DFT results

When YBO3 [Cmcm] is calculated with HSE06, the optical dielectric constant is 3.20, the refractive index is 1.79, the birefringence is 0.020, the normal-incidence reflectivity from ε∞ is 0.080 and the electronic contribution to the polarizability is 5.51 Å³ per formula unit.
We ran r2SCAN on RbCON4H [P-1] and found that its optical dielectric constant is 2.39, its phonon contribution to the static permittivity is 2.16, its refractive index is 1.55, its birefringence is 0.228, its normal-incidence reflectivity from ε∞ is 0.046 and its electronic contribution to the polarizability is 8.48 Å³ per formula unit.
We ran r2SCAN on CuInSiS4 [I-4] (remark: signs depend on the cell's orientation) and found that its linear EO (Pockels) coefficient r51 is -4.50 pm/V, its linear EO (Pockels) coefficient r13 is -4.20 pm/V, its linear EO (Pockels) coefficient r63 is -2.87 pm/V and its linear EO (Pockels) coefficient r41 is -2.54 pm/V.
When Tl2HgSnTe4 [I-42m] is calculated with HSE06+SOC, the 300 K intrinsic carrier concentration is 4.9e+15 cm⁻³, the 600 K intrinsic carrier concentration is 5.7e+17 cm⁻³ and the 900 K intrinsic carrier concentration is 4.1e+18 cm⁻³.